[r2SCAN+D4] ordered Ga₀.₅Al₀.₅SiSe (space group P3̄m1), temperature: 300: largest principal value of the lattice thermal conductivity tensor at 300 K from r²SCAN with van der Waals interactions = 28.4 W/(m K), isotropic average of the lattice thermal conductivity tensor at 300 K without isotopic disorder (phonon Boltzmann equation, r2SCAN meta-GGA) = 21.06 W/(m K), four-phonon scattering fraction for heat-carrying modes at 300 K from the Boltzmann transport equation with r2SCAN = 6.8 %, thermal-conductivity-weighted median phonon mean free path at 300 K from r2SCAN BTE calculations = 91.1 nm, BTE-calculated LTC along the a axis at 300 K using r2SCAN = 28.37 W/(m K), b-axis lattice thermal conductivity at 300 K from the Boltzmann transport equation with r2SCAN = 28.37 W/(m K)